Calculated properties

r2SCAN+rVV10 with HSE06 band edges gives monolayer HfS3 stacked on monolayer MoSi2N4 (remark: this method failed a lab check: barrier for holes) a hole barrier from the lower sheet into the upper of 0.587 eV.
r2SCAN+rVV10 predicts that TiB2(0001) [P6/mmm] deposited on VH2(111) [Fm-3m] has a work of separation of 4.55 J/m², a shortest distance across of 2.19 Å and a contact potential of 0.37 eV.
r2SCAN predicts that largely disordered PtTl on amorphous HfO2 with 4.5 O/nm² between them (remark: a learned potential made the glass) has a work function of the parted electrode of 4.639 eV.
r2SCAN predicts that a-HfO2 with a Zn3Mo overlayer (remark: a learned potential made the glass) has a work function of the parted electrode of 4.118 eV and a unrelaxed work of separation of 1.109 J/m².
r2SCAN+rVV10 gives Cmcm ZrSi2(010) on Fm-3m Co2FeAl(100) a work of separation of 4.94 J/m², a shortest distance across of 2.16 Å and a contact potential of 1.23 eV.
r2SCAN+rVV10 predicts that the ZnO(11−20)–W(110) interface has a spacing of 1.74 Å.
r2SCAN+rVV10 with HSE06 band edges gives the Cu2MgSiSe4(110) [Pmn2_1]/BaHI(001) [P4/nmm] interface a valence offset (film less substrate) of 0.79 eV and a conduction offset (film less substrate) of -0.58 eV.
r2SCAN+rVV10 with HSE06 band edges gives Pnma Sb2S3(100) on P-4m2 InGaAs2(001) [zincblende (100)] a valence offset (film less substrate) of -1.60 eV and a conduction offset (film less substrate) of -0.38 eV.